{"formula": "LiInNb₃Cl₉", "sg": "P1̄, triclinic", "case": "(011̄) slab, terminated by Cl over Cl, Cl and Li", "xc": "r2SCAN", "E_surf [J m⁻²]": 0.10}
{"formula": "C12H10MgO5S", "sg": "C2/c", "xc": "r2SCAN+rVV10", "first-neighbor distance r(H–O) [Å]": 0.98, "first-neighbor distance r(H–C) [Å]": 1.08, "first-neighbor distance r(C–O) [Å]": 1.33, "nearest-neighbour spacing d(C–C) [Å]": 1.38, "first-neighbor distance r(O–S) [Å]": 1.45, "first-neighbor distance r(Mg–O) [Å]": 1.99}